Computed values

With DFT-PBEsol, we obtain for W3Co4Ag (P3m1, trigonal) a ρ_calc of 13.91 g cm⁻³, a mean nearest-neighbour distance of 2.510 Å, a cell parameter a of 2.690 Å, a unit-cell parameter c of 17.05 Å and an average distance from the W site to its 12 nearest neighbors of 2.718 Å.
With DFT-r2SCAN, we obtain for In4GaScSb6 (Pmm2, orthorhombic) a ρ_calc of 5.265 g cm⁻³, a mean nearest-neighbour distance of 2.780 Å, a cell parameter a of 4.586 Å, a unit-cell parameter b of 13.84 Å, a unit-cell parameter c of 6.486 Å and an average distance from the Sb site to its 4 nearest neighbors of 2.815 Å.
Calculations on FeRhO4 (Imm2, orthorhombic) with DFT-PBEsol yield a ρ_calc of 6.534 g cm⁻³, a mean nearest-neighbour distance of 1.861 Å, a cell parameter a of 6.189 Å, a unit-cell parameter b of 6.189 Å, a unit-cell parameter c of 5.911 Å and an average distance from the Rh site to its 6 nearest neighbors of 1.938 Å.
Calculations on NaCrHfTe4 (Cm, monoclinic) (spins alternating (110) planes) with DFT-r2SCAN yield a ρ_calc of 5.771 g cm⁻³ and a mean nearest-neighbour distance of 2.857 Å.
Calculations on MnS (manganous sulfide) (P6_3mc, hexagonal) with DFT-HSE06 (remark: not the ground state) yield a ρ_calc of 3.144 g cm⁻³, a mean nearest-neighbour distance of 2.461 Å, a cell parameter a of 4.043 Å, a unit-cell parameter c of 6.491 Å and an average distance from the Mn site to its 4 nearest neighbors of 2.462 Å. Measurements on it find a density of 3.248 g/cm³ (wurtzite) and a = 3.976, c = 6.432 Å (wurtzite, red form).
Calculations on BaBiAlS4 (C2/m) with DFT-r2SCAN yield a ρ_calc of 4.053 g cm⁻³, a mean nearest-neighbour distance of 2.385 Å, a cell parameter a of 15.80 Å, a unit-cell parameter b of 6.815 Å, a unit-cell parameter c of 8.254 Å and a β (conventional cell) of 112.4 deg.
Calculations on Zn2Hg2STe3 (P3m1, trigonal) with DFT-r2SCAN yield a ρ_calc of 6.649 g cm⁻³, a mean nearest-neighbour distance of 2.604 Å, a cell parameter a of 4.360 Å, a unit-cell parameter c of 14.36 Å and an average distance from the Zn site to its 4 nearest neighbors of 2.623 Å.
With DFT-r2SCAN, we obtain for Cr2Ru5Rh5 (P4mm, tetragonal) (P4mm order with 62% unlike pairs) a ρ_calc of 11.69 g cm⁻³, a mean nearest-neighbour distance of 2.622 Å, a cell parameter a of 3.761 Å and a unit-cell parameter c of 11.28 Å.
With DFT-PBEsol, we obtain for CuNb (Pm-3m) a ρ_calc of 8.811 g cm⁻³, a mean nearest-neighbour distance of 2.675 Å, a cell parameter a of 3.089 Å and an average distance from the Nb site to its 8 nearest neighbors of 2.675 Å.
With DFT-r2SCAN, we obtain for WPtGe (Pnma) (remark: doubtful: the cell's symmetry or starting geometry may have kept it from a lower structure) a ρ_calc of 16.44 g cm⁻³, a mean nearest-neighbour distance of 2.467 Å, a cell parameter a of 5.883 Å, a unit-cell parameter b of 4.141 Å, a unit-cell parameter c of 7.488 Å and an average distance from the W site to its 15 nearest neighbors of 2.967 Å.
Calculations on VTa2Si2 (P4/mbm, tetragonal) with DFT-r2SCAN yield a ρ_calc of 10.50 g cm⁻³, a mean nearest-neighbour distance of 2.475 Å, a cell parameter a of 6.460 Å, a unit-cell parameter c of 3.554 Å and an average distance from the V site to its 4 nearest neighbors of 2.531 Å.
With DFT-r2SCAN, we obtain for Mg4ZnSe2Te3 (Cm, monoclinic) a ρ_calc of 3.944 g cm⁻³, a mean nearest-neighbour distance of 2.619 Å, a cell parameter a of 22.99 Å, a unit-cell parameter b of 4.365 Å, a unit-cell parameter c of 6.120 Å and a β (conventional cell) of 105.3 deg.